First-principles data

When Mg5S3Se2 [R3m] is calculated with DFT-PBEsol, the hole effective mass (harmonic mean over directions) is 0.696 m0. We ran DFT-PBE on fluorite-type LaH2 (-0.75% axial strain in the [001] direction) and found that its lowest ω_opt(Γ) (< 0 if imaginary) is 788.3 1/cm. We ran PBEsol+U on BaCaHf2O6 [Fm-3m] (at the lattice parameters of BaCaTi2O6) and found that its electron effective mass m* is 0.43 m0. When Zn2SSe [P3m1] (-0.5% biaxial strain in the (0001) plane) is calculated with PBE+U, the average volume per atom is 21.3 A^3/atom. We ran DFT-r2SCAN on Ga3AlN4 [R-3m] and found that its C33 is 594.3 GPa, its C44 is 148.4 GPa, its Poisson's ratio ν_H in the Hill approximation is 0.219, its polycrystalline longitudinal sound velocity is 8.528 km s⁻¹, its v_t (polycrystal) is 5.114 km s⁻¹ and its θ_D from elastic constants is 807.0 K. When HfZr3C4 [C2/m] (-1.5% biaxial strain in the (010) plane) is calculated with SCAN, the average DOS within approximately ±0.2 eV of the Fermi level is 0.129 states/eV per atom. When GaIn2N2As [P3m1] is calculated with DFT (LDA), the D_calc is 6.511 g/cm3, the nearest-neighbor distance averaged over all atoms is 2.109 Å, the unit cell dimension a is 3.626 Å, the cell length c is 9.008 Å and the average distance from the N site to its 4 nearest neighbors is 2.150 Å. We ran DFT-PBEsol on GeC [P-6m2] and found that its calculated E_gap is 0.00 eV. We ran GFN1-xTB (tight binding) on GaAl6P7 [R3m] (+1% axial strain in the [1-100] direction) and found that its average volume per atom is 21.7 A^3/atom. When C11b Hf2Cu (-1.6% (001) biaxial strain) is calculated with SevenNet-l3i5 (machine-learned potential), the strain energy E_s is 3.819 meV atom⁻¹ and the average in-plane stress (tensile positive) is -2.071 GPa. We ran DFT-r2SCAN on In5PAs4 [R3m] and found that its average volume per atom is 27.9 A^3/atom. We ran PET-OMAD-S (machine-learned potential) on ZrTiVN3 [P3m1] (+0.8% axial strain in the [1-100] direction) and found that its average volume per atom is 9.8 A^3/atom.